Computed values

Compound  Space group  Method  Result
La3Zn4Sn4  Immm  r²SCAN  interband ε2 (0.5 eV) 27; interband ε2 (0.75 eV) 30; interband ε2 (1 eV) 31; interband ε2 (1.25 eV) 27; interband ε2 (1.5 eV) 24; interband ε2 (2 eV) 19
CaInMgSr  #216  r²SCAN  interband ε2 (3 eV) 5.3; interband ε2 (5 eV) 2.4